Computed values

r2SCAN+rVV10 gives the reaction AlMe2* → AlMe* + Me* (further dissociation; following AlMe3 → AlMe2* + Me*; the grafted Al is bonded to four Ta of the surface) on bare Ta(110) (1.23 nm² cell) a q$_{Bader}$ of the reacting Ta atom at the TS of 0.46 e, a q$_{Bader}$ of the reacting Al atom at the TS of 1.04 e and a q$_{Bader}$ of the reacting C atom at the TS of -0.83 e.

r2SCAN+rVV10 gives the reaction O-TaCl4* + H2O → O-TaCl3(OH)* + HCl (co-reactant's ligand exchange; following O-H* + TaCl5 → O-TaCl4* + HCl; the grafted Ta is bonded to one O and two OH of the surface) on hydroxylated α-Al$_2$O$_3$(0001) slab carrying 15.3 bridging OH groups per square nanometre (cell area 1.37 nm²) (remark: charges from the smooth valence density) a QTAIM charge on the reacting Ta atom at the transition state of 2.76 e, a QTAIM charge on the reacting Cl atom at the transition state of -0.74 e, a QTAIM charge on the reacting O atom at the transition state of -1.28 e and a QTAIM charge on the reacting H atom at the transition state of 0.66 e.